Compound  Symmetry  System  observed  Functional  Result
ScInS3  P21/m  -  -  HSEsol  calculated smallest valence-to-conduction band gap at the same k-point 2.834 eV; directionally averaged hole effective mass (harmonic mean) 0.689 m0
RbGaPH  P3m1  (11-20) surface, 7.9 Å film  -  hybrid DFT (HSE06)  calculated smallest valence-to-conduction band gap at the same k-point 2.373 eV
rhombohedral lithium indium diselenide  R-3m, #166  (11-20) surface, 11.7 Å thin film  bulk LiInSe2 (orthorhombic, Pna21): band gap = 2.86 eV (direct)  optB88-vdW  calculated smallest valence-to-conduction band gap at the same k-point 1.290 eV
CdSeO4  Pmn21  -  -  DFT (r2SCAN)  calculated smallest valence-to-conduction band gap at the same k-point 3.015 eV